First-principles data

Q: What does DFT (PBEsol) give for the point defect In$_{\mathrm{Sb}}^{0}$ (next to 1 Al and 3 In) in indium aluminum antimonide InAl$_{2}$Sb$_{3}$ (space group P3m1, no. 156) (24 atoms per supercell)?
A: The average outward displacement of the defect's nearest neighbors is -0.011 Å and the greatest distance moved by any host atom is 0.165 Å.

Task: estimate the PBE+D3(BJ) result for the point defect V$_{\mathrm{Se}}^{0}$ in 2H-molybdenum diselenide (24 atoms per supercell).
Answer: average outward displacement of the defect's nearest neighbors -0.046 Å and greatest distance moved by any host atom 0.056 Å

Task: estimate the DFT (PBEsol) result for the point defect C$_{\mathrm{Si}}^{0}$ (site 2 of 2) in C$_{2}$SiW (space group P3m1, no. 156) (32 atoms per supercell).
Answer: average outward displacement of the defect's nearest neighbors -0.220 Å and greatest distance moved by any host atom 0.225 Å

Task: estimate the DFT (PBEsol) result for the point defect V$_{\mathrm{Zn}}^{0}$ in ZnSiO$_{3}$ (zinc metasilicate) (space group C2/m, no. 12) (30 atoms per supercell).
Answer: average outward displacement of the defect's nearest neighbors 0.118 Å and greatest distance moved by any host atom 0.252 Å

Task: estimate the DFT (PBE) result for the point defect Ti$_{\mathrm{Ta}}^{0}$ in titanium tantalum silicide TiTaSi$_{4}$ (space group F222, no. 22) (36 atoms per supercell).
Answer: average outward displacement of the defect's nearest neighbors -0.025 Å and greatest distance moved by any host atom 0.049 Å

Task: estimate the DFT (PBEsol) result for the point defect Cu$_{\mathrm{Au}}^{0}$ in intermetallic AuCuAl$_{4}$ (space group I422, no. 97) (24 atoms per supercell).
Answer: average outward displacement of the defect's nearest neighbors -0.074 Å and greatest distance moved by any host atom 0.079 Å

Task: estimate the DFT (r2SCAN) result for the point defect V$_{\mathrm{O}}^{0}$ in calcium palladium oxide CaPd$_{3}$O$_{4}$ (space group Pm$\bar{3}$n, no. 223) (32 atoms per supercell).
Answer: average outward displacement of the defect's nearest neighbors -0.197 Å and greatest distance moved by any host atom 0.197 Å

Q: What does DFT (PBEsol) give for the point defect V$_{\mathrm{Hg}}^{0}$ (site 1 of 2) in cadmium mercury sulfide CdHg$_{2}$S$_{3}$ (space group P3m1, no. 156) (24 atoms per supercell)?
A: The average outward displacement of the defect's nearest neighbors is -0.153 Å and the greatest distance moved by any host atom is 0.172 Å.

Task: estimate the DFT (PBEsol) result for the point defect V$_{\mathrm{Ti}}^{0}$ (11-fold site) in intermetallic Ti$_{2}$Ga (space group P6$_{3}$/mmc, no. 194) (36 atoms per supercell).
Answer: average outward displacement of the defect's nearest neighbors -0.059 Å and greatest distance moved by any host atom 0.162 Å

Task: estimate the DFT (PBE) result for the point defect V$_{\mathrm{W}}^{0}$ in tungsten iron boride WFe$_{2}$B$_{3}$ (space group Amm2, no. 38) (36 atoms per supercell).
Answer: average outward displacement of the defect's nearest neighbors -0.092 Å and greatest distance moved by any host atom 0.120 Å

Task: estimate the DFT (PBE) result for a neutral O vacancy (site 2 of 2) in Mg2SnGeO6 (space group R3) (40-atom cell).
Answer: average outward displacement of the defect's nearest neighbors 0.037 Å and greatest distance moved by any host atom 0.180 Å

Task: estimate the DFT (r2SCAN) result for the point defect V$_{\mathrm{Nb}}^{0}$ in ordered LiTa$_{0.5}$Nb$_{0.5}$O$_{3}$ (space group R3, no. 146) (40 atoms per supercell).
Answer: average outward displacement of the defect's nearest neighbors 0.249 Å and greatest distance moved by any host atom 0.664 Å

Task: estimate the DFT (PBEsol) result for the point defect V$_{\mathrm{La}}^{0}$ in AsCrLaS (space group P4/nmm, no. 129) (32 atoms per supercell).
Answer: average outward displacement of the defect's nearest neighbors -0.148 Å and greatest distance moved by any host atom 0.153 Å

Task: estimate the DFT (PBE) result for the point defect Mg$_{\mathrm{Zn}}^{0}$ in ordered Mg$_{0.5}$Zn$_{0.5}$O (space group R$\bar{3}$m, no. 166) (28 atoms per supercell).
Answer: average outward displacement of the defect's nearest neighbors -0.029 Å and greatest distance moved by any host atom 0.029 Å

Task: estimate the DFT (PBEsol) result for the point defect V$_{\mathrm{Ba}}^{0}$ in barium lanthanum copper oxide Ba$_{2}$LaCu$_{3}$O$_{6}$ (space group P4/mmm, no. 123) (24 atoms per supercell).
Answer: average outward displacement of the defect's nearest neighbors 0.012 Å and greatest distance moved by any host atom 0.286 Å

Q: What does DFT (PBEsol) give for the point defect Si$_{\mathrm{Ge}}^{0}$ (next to 4 Sn) in ordered Sn$_{0.25}$Ge$_{0.375}$Si$_{0.375}$ (space group P3m1, no. 156) (32 atoms per supercell)?
A: The average outward displacement of the defect's nearest neighbors is -0.030 Å and the greatest distance moved by any host atom is 0.041 Å.

Q: What does DFT (r2SCAN) give for the point defect V$_{\mathrm{Se}}^{0}$ in sodium gallium selenide NaGaSe$_{2}$ (space group I4/mcm, no. 140) (32 atoms per supercell)?
A: The average outward displacement of the defect's nearest neighbors is -0.249 Å and the greatest distance moved by any host atom is 0.310 Å.

Q: What does DFT (PBEsol) give for a neutral N vacancy (site 3 of 5) in Ga3Al2N5 (space group Cm) (30-atom cell)?
A: The average outward displacement of the defect's nearest neighbors is -0.058 Å and the greatest distance moved by any host atom is 0.075 Å.

Task: estimate the rev-vdW-DF2 result for the point defect V$_{\mathrm{Se}}^{0}$ (next to 3 Ge and 3 Sb) in BiGeSbSe$_{4}$ (space group R3m, no. 160) (28 atoms per supercell).
Answer: average outward displacement of the defect's nearest neighbors -0.086 Å and greatest distance moved by any host atom 0.311 Å

Task: estimate the DFT (PBE) result for the point defect V$_{\mathrm{Ti}}^{0}$ in ordered Hf$_{0.5}$Ti$_{0.5}$Si$_{2}$ (space group Amm2, no. 38) (-2.4% biaxial strain in the (010) plane of the ordered structure, 30-atom supercell).
Answer: average outward displacement of the defect's nearest neighbors -0.096 Å and greatest distance moved by any host atom 0.162 Å

Q: What does DFT (r2SCAN) give for a neutral Y vacancy in Y2BiO2 (space group I4/mmm) (25-atom cell)?
A: The average outward displacement of the defect's nearest neighbors is 0.113 Å and the greatest distance moved by any host atom is 0.336 Å.

Task: estimate the DFT (PBEsol) result for the point defect Cu$_{\mathrm{Ru}}^{0}$ in intermetallic RuCuAl$_{4}$ (space group R$\bar{3}$m, no. 166) (24 atoms per supercell).
Answer: average outward displacement of the defect's nearest neighbors 0.025 Å and greatest distance moved by any host atom 0.038 Å

Q: What does DFT (PBE) give for a neutral Lu-on-Y antisite (site 1 of 2) in La2Y2Lu2O9 (space group P3m1) (45-atom cell)?
A: The average outward displacement of the defect's nearest neighbors is -0.050 Å and the greatest distance moved by any host atom is 0.127 Å.

Task: estimate the DFT (PBE) result for the point defect V$_{\mathrm{Li}}^{0}$ (2-fold site) in Li$_{3}$As (lithium arsenide) (space group P6/mmm, no. 191) (32 atoms per supercell).
Answer: average outward displacement of the defect's nearest neighbors -0.044 Å and greatest distance moved by any host atom 0.044 Å

Q: What does DFT (PBEsol) give for the point defect V$_{\mathrm{O}}^{0}$ (site 1 of 8) in ordered Hf$_{0.25}$Ti$_{0.75}$O$_{2}$ (space group Cm, no. 8) (36 atoms per supercell)?
A: The average outward displacement of the defect's nearest neighbors is 0.232 Å and the greatest distance moved by any host atom is 0.426 Å.

Task: estimate the DFT-LDA result for the point defect V$_{\mathrm{W}}^{0}$ in ReO3-type tungsten(VI) oxide (32 atoms per supercell).
Answer: average outward displacement of the defect's nearest neighbors 0.014 Å and greatest distance moved by any host atom 0.014 Å

Task: estimate the DFT (r2SCAN) result for the point defect V$_{\mathrm{Si}}^{0}$ (site 2 of 9) in ordered Ge$_{0.1}$Si$_{0.9}$ (space group Cm, no. 8) (30 atoms per supercell).
Answer: average outward displacement of the defect's nearest neighbors -0.119 Å and greatest distance moved by any host atom 0.153 Å

Q: What does DFT (PBEsol) give for a neutral Pd vacancy in PdNi (space group P-6m2) (36-atom cell)?
A: The average outward displacement of the defect's nearest neighbors is -0.058 Å and the greatest distance moved by any host atom is 0.065 Å.

Task: estimate the r2SCAN+D3(BJ) result for the point defect Se$_{\mathrm{S}}^{0}$ in S$_{2}$Se$_{4}$Zr$_{3}$ (space group P$\bar{3}$m1, no. 164) (36 atoms per supercell).
Answer: average outward displacement of the defect's nearest neighbors 0.033 Å and greatest distance moved by any host atom 0.039 Å

Q: What does DFT (PBEsol) give for the point defect V$_{\mathrm{Ti}}^{0}$ in ordered Hf$_{0.5}$Ti$_{0.5}$O$_{2}$ (space group Pc, no. 7) (24 atoms per supercell)?
A: The average outward displacement of the defect's nearest neighbors is 0.160 Å and the greatest distance moved by any host atom is 0.440 Å.

Q: What does DFT (PBEsol) give for the point defect V$_{\mathrm{O}}^{0}$ (site 1 of 4) in strontium calcium tantalum oxide Sr$_{2}$CaTa$_{3}$O$_{9}$ (space group P4/mmm, no. 123) (30 atoms per supercell)?
A: The average outward displacement of the defect's nearest neighbors is -0.164 Å and the greatest distance moved by any host atom is 0.164 Å.

Task: estimate the DFT (PBEsol) result for the point defect V$_{\mathrm{Se}}^{0}$ in Bi$_{2}$O$_{2}$Se (bismuth oxyselenide) (space group I4/mmm, no. 139) (25 atoms per supercell).
Answer: average outward displacement of the defect's nearest neighbors 0.013 Å and greatest distance moved by any host atom 0.035 Å